Computed values

corundum (Al2O3), hydrogen-lanthanum pair (H_i–La_Al), charge +1, C1 symmetry, atom: the defect's H, with 1 O as neighbours by r²SCAN => largest eigenvalue of the on-site force-constant matrix (all other atoms held fixed) 39.7 eV/Å², middle eigenvalue of the on-site force-constant matrix with all other atoms held fixed 5.20 eV/Å², lowest eigenvalue of the single-atom Hessian (all other atoms frozen) 1.65 eV/Å², ΔZPE (H − D, harmonic approximation) 90 meV
InGaZnO4 (P2/m, no. 10), oxygen-oxygen pair (O_i–O_i), Ga and Zn ordered in rows, charge -2, C1 symmetry, atom: the defect's O nearest to Ga, with 2 Ga and 1 Zn as neighbours by r²SCAN (remark: the structure may be metastable in r2SCAN; may depend on the cell's size and k-points) => largest eigenvalue of the on-site force-constant matrix (all other atoms held fixed) 33.0 eV/Å², middle eigenvalue of the on-site force-constant matrix with all other atoms held fixed 19.1 eV/Å², lowest eigenvalue of the single-atom Hessian (all other atoms frozen) 6.78 eV/Å²
diamond cubic Si, fluorine-aluminum pair (F_i–Al_Si), charge 0, C1 symmetry, atom: the defect's F, with 1 Si and 1 Al as neighbours by r²SCAN => largest eigenvalue of the on-site force-constant matrix (all other atoms held fixed) 29.1 eV/Å², middle eigenvalue of the on-site force-constant matrix with all other atoms held fixed 0.96 eV/Å², lowest eigenvalue of the single-atom Hessian (all other atoms frozen) 0.82 eV/Å²
beta-Si3N4, carbon-boron pair (C_N–B_Si), charge +2, C1 symmetry, atom: the defect's C, with 1 N and 2 Si as neighbours by r²SCAN => largest eigenvalue of the on-site force-constant matrix (all other atoms held fixed) 46.3 eV/Å², middle eigenvalue of the on-site force-constant matrix with all other atoms held fixed 31.7 eV/Å², lowest eigenvalue of the single-atom Hessian (all other atoms frozen) 13.7 eV/Å²